Simulation summary

| Formula | Symmetry | System | Functional | Result |
|---|---|---|---|---|
| Sr₂MgZn₄Si₃ | #115 | - | DFT (r2SCAN) | density of states within about 0.4 eV of the Fermi energy 0.232 states/eV per atom |
| TiNiSb | #216 | Pb substitutional on Sb, 1 in 8 | DFT (r2SCAN) | density of states within about 0.4 eV of the Fermi energy 1.096 states/eV per atom |
| 1T-TiSe₂ | - | Ge substitutional on Ti, 1 in 9 | DFT (LDA) | density of states within about 0.4 eV of the Fermi energy 0.361 states/eV per atom |
| Co₄Rh₂Ni₅ | #1 | - | DFT (PBEsol) | density of states within about 0.4 eV of the Fermi energy 1.286 states/eV per atom; DOS spin polarization near EF -40.78 %; largest atomic spin magnetic moment 1.806 μ_B; E_mix (ref. Rh₆Ni₅ and Co₆Ni₅, both P1̄) 12.87 meV/atom |